When the F_O–N_O pair in monoclinic HfO2 (most stable configuration of each charge state) is calculated with DD-r²SCAN (remark: not checked against measurements), the (0/1-) charge transition level above the VBM is 6.21 eV, the dε(0/-1)/dP, referenced to the VBM is 23 meV/GPa and the d[EC − ε(0/-1)]/dP is -15 meV/GPa.